the sodium chromium titanium telluride Na₂Cr₂TiTe₆ [C2/m] was studied in r2SCAN+rVV10, where its chromium 3d occupation number per atom equals 4.8, its EF-referenced center of mass of the occupied Cr 3d partial DOS equals -2.59 eV, its titanium 3d occupation number per atom equals 2.7, its EF-referenced center of mass of the occupied Ti 3d partial DOS equals -2.81 eV, its tellurium 5s occupation number per atom equals 1.8 and its EF-referenced center of mass of the occupied Te 5s partial DOS equals -11.43 eV.

the Sr-Ca-Pd-Bi compound Sr₂CaPd₃Bi₄ [P4̄m2] was studied in r2SCAN+rVV10, where its palladium 4d occupation number per atom equals 9.5, its EF-referenced center of mass of the occupied Pd 4d partial DOS equals -2.73 eV, its bismuth 6s occupation number per atom equals 1.8, its EF-referenced center of mass of the occupied Bi 6s partial DOS equals -10.94 eV, its bismuth 6p occupation number per atom equals 3.9 and its EF-referenced center of mass of the occupied Bi 6p partial DOS equals -2.54 eV.

Within r²SCAN, Mo3PtB3 [Cmcm] is found to have a molybdenum 4d occupation number per atom of 5.1, an EF-referenced center of mass of the occupied Mo 4d partial DOS of -3.46 eV, a platinum 5d occupation number per atom of 8.7, an EF-referenced center of mass of the occupied Pt 5d partial DOS of -5.14 eV, a boron 2p occupation number per atom of 2.5 and an EF-referenced center of mass of the occupied B 2p partial DOS of -5.34 eV.

Sr₆Bi₂PI₃ [C2/m] was studied in r2SCAN+rVV10, where its bismuth 6s occupation number per atom equals 1.8, its centroid of the occupied Bi 6s PDOS (E_VBM = 0) equals -9.28 eV, its bismuth 6p occupation number per atom equals 5.0, its centroid of the occupied Bi 6p PDOS (E_VBM = 0) equals -0.61 eV, its phosphorus 3p occupation number per atom equals 5.0 and its centroid of the occupied P 3p PDOS (E_VBM = 0) equals -1.14 eV.

the Sc-Pt-Cu-Ag compound Sc₄PtCu₂Ag [R3̄m] was studied in r²SCAN, where its silver 4d occupation number per atom equals 9.7 and its EF-referenced center of mass of the occupied Ag 4d partial DOS equals -5.54 eV.

the barium scandium selenide Ba₅ScSe₆ [C2/m] was studied in r2SCAN+rVV10, where its barium 5p occupation number per atom equals 6.0, its EF-referenced center of mass of the occupied Ba 5p partial DOS equals -14.38 eV, its scandium 3d occupation number per atom equals 1.6, its selenium 4p occupation number per atom equals 5.3 and its EF-referenced center of mass of the occupied Se 4p partial DOS equals -3.64 eV.

Within r²SCAN, the erbium iron silicide Er₂Fe₃Si₅ [P4/mnc] is found to have an erbium 5d occupation number per atom of 2.5, an EF-referenced center of mass of the occupied Er 5d partial DOS of -3.20 eV, an iron 3d occupation number per atom of 7.1, an EF-referenced center of mass of the occupied Fe 3d partial DOS of -1.89 eV, a silicon 3p occupation number per atom of 2.8 and an EF-referenced center of mass of the occupied Si 3p partial DOS of -4.07 eV.

Within r²SCAN, the Fe-Al compound Fe₂Al [I4₁/amd] is found to have an iron 3d occupation number per atom of 6.8, an EF-referenced center of mass of the occupied Fe 3d partial DOS of -2.86 eV, an aluminum 3p occupation number per atom of 2.6 and an EF-referenced center of mass of the occupied Al 3p partial DOS of -4.10 eV.

Within r²SCAN, half-Heusler ScNiBi [F4̄3m] is found to have a bismuth 6p occupation number per atom of 3.9 and a centroid of the occupied Bi 6p PDOS (E_VBM = 0) of -3.57 eV.

the barium uranium oxide Ba₂UO₄ [Pbam] was studied in r2SCAN+U, where its barium 5p occupation number per atom equals 5.8, its centroid of the occupied Ba 5p PDOS (E_VBM = 0) equals -13.30 eV, its uranium 6d occupation number per atom equals 1.5, its centroid of the occupied U 6d PDOS (E_VBM = 0) equals -4.62 eV, its uranium 5f occupation number per atom equals 2.8 and its centroid of the occupied U 5f PDOS (E_VBM = 0) equals -1.28 eV.

the La-Ru-Sn compound La₈RuSn₂ [C2/m] was studied in r²SCAN, where its lanthanum 5d occupation number per atom equals 2.3, its EF-referenced center of mass of the occupied La 5d partial DOS equals -1.50 eV, its lanthanum 4f occupation number per atom equals 0.2, its EF-referenced center of mass of the occupied La 4f partial DOS equals -1.21 eV, its ruthenium 4d occupation number per atom equals 7.3 and its EF-referenced center of mass of the occupied Ru 4d partial DOS equals -2.25 eV.

Within r²SCAN, Rh4Ir4Pt5 [I4/m] is found to have a rhodium 4d occupation number per atom of 8.2, an EF-referenced center of mass of the occupied Rh 4d partial DOS of -3.03 eV, an iridium 5d occupation number per atom of 7.8, an EF-referenced center of mass of the occupied Ir 5d partial DOS of -3.83 eV, a platinum 5d occupation number per atom of 8.9 and an EF-referenced center of mass of the occupied Pt 5d partial DOS of -3.88 eV.

Within r2SCAN+rVV10, C₁₀H₂₁ClCuN₃Si [P1̄] is found to have a silicon 3p occupation number per atom of 1.4, a centroid of the occupied Si 3p PDOS (E_VBM = 0) of -4.00 eV, a carbon 2p occupation number per atom of 3.0, a centroid of the occupied C 2p PDOS (E_VBM = 0) of -5.45 eV, a chlorine 3p occupation number per atom of 5.6 and a centroid of the occupied Cl 3p PDOS (E_VBM = 0) of -2.87 eV.

the titanium niobium sulfide TiNbS₄ [P2/m] was studied in r2SCAN+rVV10, where its titanium 3d occupation number per atom equals 2.7, its EF-referenced center of mass of the occupied Ti 3d partial DOS equals -3.49 eV, its niobium 4d occupation number per atom equals 3.9, its sulfur 3p occupation number per atom equals 4.5 and its EF-referenced center of mass of the occupied S 3p partial DOS equals -3.50 eV.

Within r²SCAN, the Hf-Ti-Mo-Ni compound HfTiMoNi [F4̄3m] is found to have a nickel 3d occupation number per atom of 8.8 and an EF-referenced center of mass of the occupied Ni 3d partial DOS of -2.30 eV.

Within r²SCAN, the yttrium nickel rhodium germanide Y₂NiRh₃Ge₄ [P4̄m2] is found to have an yttrium 4d occupation number per atom of 2.0, an EF-referenced center of mass of the occupied Y 4d partial DOS of -2.59 eV, a nickel 3d occupation number per atom of 8.8, an EF-referenced center of mass of the occupied Ni 3d partial DOS of -2.09 eV, a rhodium 4d occupation number per atom of 8.4 and an EF-referenced center of mass of the occupied Rh 4d partial DOS of -2.96 eV.

Within r²SCAN, Rb3Ac(BO3)2 [P-3m1] is found to have a rubidium 4p occupation number per atom of 5.9, a centroid of the occupied Rb 4p PDOS (E_VBM = 0) of -10.11 eV, an actinium 6d occupation number per atom of 1.2, a centroid of the occupied Ac 6d PDOS (E_VBM = 0) of -3.15 eV, an actinium 5f occupation number per atom of 0.5 and a centroid of the occupied Ac 5f PDOS (E_VBM = 0) of -2.38 eV.

the Sr-Rh-Zn compound Sr₃RhZn₂ [Pnma] was studied in r²SCAN, where its rhodium 4d occupation number per atom equals 9.0, its EF-referenced center of mass of the occupied Rh 4d partial DOS equals -2.01 eV, its zinc 3d occupation number per atom equals 10 and its EF-referenced center of mass of the occupied Zn 3d partial DOS equals -7.32 eV.

Within r2SCAN+rVV10, vacancy-ordered double perovskite Rb2TeCl6 [Fm-3m] is found to have a rubidium 4p occupation number per atom of 6.0, a centroid of the occupied Rb 4p PDOS (E_VBM = 0) of -9.57 eV, a tellurium 5s occupation number per atom of 2.0, a centroid of the occupied Te 5s PDOS (E_VBM = 0) of -10.54 eV, a tellurium 5p occupation number per atom of 2.6 and a chlorine 3p occupation number per atom of 5.5.

the molybdenum manganese boride MoMn₂B₄ [Immm] was studied in r²SCAN, where its molybdenum 4d occupation number per atom equals 5.1, its EF-referenced center of mass of the occupied Mo 4d partial DOS equals -4.67 eV, its manganese 3d occupation number per atom equals 5.8, its EF-referenced center of mass of the occupied Mn 3d partial DOS equals -2.86 eV, its boron 2p occupation number per atom equals 2.6 and its EF-referenced center of mass of the occupied B 2p partial DOS equals -5.99 eV.

Within r²SCAN, the Ru-Ta-Sn compound Ru₂TaSn [I4/mmm] is found to have a ruthenium 4d occupation number per atom of 7.5, an EF-referenced center of mass of the occupied Ru 4d partial DOS of -3.31 eV, a tantalum 5d occupation number per atom of 3.7, an EF-referenced center of mass of the occupied Ta 5d partial DOS of -3.88 eV, a tin 5s occupation number per atom of 1.2 and an EF-referenced center of mass of the occupied Sn 5s partial DOS of -9.64 eV.

PI3 [P63] was studied in r2SCAN+rVV10, where its phosphorus 3p occupation number per atom equals 3.0, its iodine 5p occupation number per atom equals 5.1 and its centroid of the occupied I 5p PDOS (E_VBM = 0) equals -1.63 eV.

Cs₃Re₂OCl₁₀ [I4/mmm] was studied in r2SCAN+rVV10, where its chlorine 3p occupation number per atom equals 5.5 and its centroid of the occupied Cl 3p PDOS (E_VBM = 0) equals -3.00 eV.

Within r2SCAN+U, BaSn2VF8 [P-1] is found to have a vanadium 3d occupation number per atom of 3.4, a centroid of the occupied V 3d PDOS (E_VBM = 0) of -0.65 eV, a fluorine 2p occupation number per atom of 5.6 and a centroid of the occupied F 2p PDOS (E_VBM = 0) of -5.99 eV.

rubidium lutetium double phosphate [P3̄m1] was studied in r²SCAN, where its phosphorus 3p occupation number per atom equals 1.1, its centroid of the occupied P 3p PDOS (E_VBM = 0) equals -4.74 eV, its oxygen 2p occupation number per atom equals 5.1 and its centroid of the occupied O 2p PDOS (E_VBM = 0) equals -2.44 eV.

Hf6GeSb2 [P-62m] was studied in r²SCAN, where its antimony 5s occupation number per atom equals 1.4, its EF-referenced center of mass of the occupied Sb 5s partial DOS equals -10.99 eV, its antimony 5p occupation number per atom equals 3.6 and its EF-referenced center of mass of the occupied Sb 5p partial DOS equals -4.38 eV.

the Sr-Zn compound SrZn [Pm3̄m] was studied in r²SCAN, where its zinc 3d occupation number per atom equals 10 and its EF-referenced center of mass of the occupied Zn 3d partial DOS equals -7.19 eV.

the silver chromium tantalum sulfide Ag₂Cr₃TaS₈ [P2/m] was studied in r²SCAN, where its silver 4d occupation number per atom equals 9.8, its centroid of the occupied Ag 4d PDOS (E_VBM = 0) equals -3.40 eV, its chromium 3d occupation number per atom equals 4.7, its centroid of the occupied Cr 3d PDOS (E_VBM = 0) equals -2.28 eV, its tantalum 5d occupation number per atom equals 3.5 and its sulfur 3p occupation number per atom equals 4.7.

the Ba-Pd-Ga compound Ba₃Pd₃Ga [C2/m] was studied in r²SCAN, where its barium 5p occupation number per atom equals 6.0, its EF-referenced center of mass of the occupied Ba 5p partial DOS equals -14.04 eV, its palladium 4d occupation number per atom equals 9.6, its EF-referenced center of mass of the occupied Pd 4d partial DOS equals -2.78 eV, its gallium 4s occupation number per atom equals 1.5 and its EF-referenced center of mass of the occupied Ga 4s partial DOS equals -6.24 eV.

the Ta-Fe-Ni-Rh compound TaFeNiRh [Pmmm] was studied in r²SCAN, where its tantalum 5d occupation number per atom equals 4.0, its EF-referenced center of mass of the occupied Ta 5d partial DOS equals -3.51 eV, its iron 3d occupation number per atom equals 6.7, its EF-referenced center of mass of the occupied Fe 3d partial DOS equals -2.77 eV, its nickel 3d occupation number per atom equals 8.8 and its EF-referenced center of mass of the occupied Ni 3d partial DOS equals -2.37 eV.

the lanthanum zirconium selenide LaZrSe₃ [Cmcm] was studied in r2SCAN+rVV10, where its lanthanum 5d occupation number per atom equals 1.8, its lanthanum 4f occupation number per atom equals 0.2, its EF-referenced center of mass of the occupied La 4f partial DOS equals -2.70 eV, its zirconium 4d occupation number per atom equals 2.8, its selenium 4p occupation number per atom equals 4.6 and its EF-referenced center of mass of the occupied Se 4p partial DOS equals -4.15 eV.

the copper gold fluoride CuAu₂F₆ [C2/c] was studied in r²SCAN, where its copper 3d occupation number per atom equals 9.1, its centroid of the occupied Cu 3d PDOS (E_VBM = 0) equals -2.16 eV, its gold 5d occupation number per atom equals 9.0, its centroid of the occupied Au 5d PDOS (E_VBM = 0) equals -2.75 eV, its fluorine 2p occupation number per atom equals 5.6 and its centroid of the occupied F 2p PDOS (E_VBM = 0) equals -3.77 eV.